{"compound": "Nb5Sb4", "space_group": "I4/m", "method": "r2SCAN", "unscreened free-carrier plasma energy ħω_p [eV]": 2.72, "lowest principal unscreened plasma frequency [eV]": 2.59, "energy of the lowest-lying plasmon [eV]": 18.82, "solar absorptance at zero transmittance [%]": 47, "luminous transmittance of a 10 nm thick film [%]": 25, "spectral width of the hyperbolic regime [eV]": 0.00}
{"compound": "EuPt2Si2", "space_group": "I4/mmm", "method": "r2SCAN", "unscreened free-carrier plasma energy ħω_p [eV]": 4.14, "lowest principal unscreened plasma frequency [eV]": 2.98, "energy of the lowest-lying plasmon [eV]": 16.80, "−ε′/ε″ (633 nm)": 0.78, "solar absorptance at zero transmittance [%]": 38, "luminous transmittance of a 10 nm thick film [%]": 46}
{"compound": "TaNbMo", "space_group": "I4mm", "method": "r2SCAN", "unscreened free-carrier plasma energy ħω_p [eV]": 6.93, "lowest principal unscreened plasma frequency [eV]": 5.63, "energy of the lowest-lying plasmon [eV]": 10.53, "−ε′/ε″ (633 nm)": 0.05, "solar absorptance at zero transmittance [%]": 34, "luminous transmittance of a 10 nm thick film [%]": 19}
{"compound": "ScIr5Ga4", "space_group": "P4/mmm", "method": "r2SCAN", "unscreened free-carrier plasma energy ħω_p [eV]": 5.16, "lowest principal unscreened plasma frequency [eV]": 4.49, "energy of the lowest-lying plasmon [eV]": 21.44, "solar absorptance at zero transmittance [%]": 45, "luminous transmittance of a 10 nm thick film [%]": 32, "spectral width of the hyperbolic regime [eV]": 0.00}
{"compound": "CaZnGa", "space_group": "C2/m", "method": "r2SCAN", "unscreened free-carrier plasma energy ħω_p [eV]": 4.26, "lowest principal unscreened plasma frequency [eV]": 3.53, "energy of the lowest-lying plasmon [eV]": 12.77, "−ε′/ε″ (633 nm)": 0.02, "solar absorptance at zero transmittance [%]": 42, "luminous transmittance of a 10 nm thick film [%]": 19}
{"compound": "Cu2F3", "space_group": "Imm2", "method": "r2SCAN+U", "unscreened free-carrier plasma energy ħω_p [eV]": 1.82, "lowest principal unscreened plasma frequency [eV]": 0.54, "energy of the lowest-lying plasmon [eV]": 1.71, "above-plasmon transparency window width [eV]": 1.11, "solar absorptance at zero transmittance [%]": 81, "luminous transmittance of a 10 nm thick film [%]": 87}
{"compound": "ErPt2Si2", "space_group": "P4/nmm", "method": "r2SCAN", "unscreened free-carrier plasma energy ħω_p [eV]": 5.12, "lowest principal unscreened plasma frequency [eV]": 4.21, "energy of the lowest-lying plasmon [eV]": 18.87, "−ε′/ε″ (633 nm)": 0.19, "solar absorptance at zero transmittance [%]": 44, "luminous transmittance of a 10 nm thick film [%]": 40}
{"compound": "CaY3Fe", "space_group": "Pm-3m", "method": "r2SCAN", "unscreened free-carrier plasma energy ħω_p [eV]": 2.90, "energy of the lowest-lying plasmon [eV]": 10.95, "−ε′/ε″ (633 nm)": 0.29, "solar absorptance at zero transmittance [%]": 44, "luminous transmittance of a 10 nm thick film [%]": 32, "average interband contribution to Im(ε) in the 800–2500 nm range": 28}